With r²SCAN+rVV10, we obtain for a chromium-on-iron substitution (Cr_Fe) in tetragonal SnFe2Ba3O9 (space group P4/mmm) (1 of 4 replaced) (remark: doubtful: it includes the strain energy of another functional's geometry) a ΔE_sub of -1.85 eV.
With HSE06 hybrid DFT, we obtain for As substituting for Te in Rb2KTeH (space group P4/mmm) (1 in 8) (remark: doubtful) a max. atomic spin moment ms of 0.793 μB.
Calculations on a film with its surfaces parallel to the (010) planes of MnIr2Te6 (approximately 8 Å thick, indexed in the ordered unit cell, with Rh on the outermost Ir sites) with r2SCAN meta-GGA yield an average DOS within approximately ±0.2 eV of the Fermi level of 0.505 states/eV per atom, a spin polarization ratio near the Fermi energy of 8.27 % and a max. atomic spin moment ms of 3.682 μB.
With DFT (PBEsol), we obtain for monoclinic MnV10 (space group C2/m) an average DOS within approximately ±0.4 eV of the Fermi level of 1.391 states/eV per atom, a Voigt–Reuss–Hill shear modulus of 39.87 GPa, a Young's modulus E in the Hill approximation of 112.4 GPa, a Poisson's ratio (Voigt–Reuss–Hill average) of 0.409, a longitudinal wave speed cL in a polycrystal of 6.211 km s⁻¹ and a polycrystalline shear wave velocity of 2.431 km s⁻¹.
Calculations on the (0 1 0) surface of monoclinic ScLuY2O6 (space group P21/c) (10.9 Å thick) with HISS (remark: doubtful: it includes the strain energy of another functional's geometry) yield a surface energy σ of 1.52 J/m2.
With DFT (PBEsol), we obtain for a tin-on-cobalt substitution (Sn_Co) in full-Heusler AlCo2Mn (1 of 16 replaced) a lattice constant a of 5.692 Å, an average distance from the dopant site to its 8 nearest neighbors of 2.593 Å and a relative change in mean atomic volume of 3.619 %.
Calculations on orthorhombic Fe2Zr3Si3 (space group Cmcm) with DFT (PBEsol) yield an average DOS within approximately ±0.4 eV of the Fermi level of 0.831 states/eV per atom.
Calculations on tetragonal ZnAu2Pt (space group I-4m2) with BEEF-vdW yield an average DOS within approximately ±0.4 eV of the Fermi level of 0.259 states/eV per atom.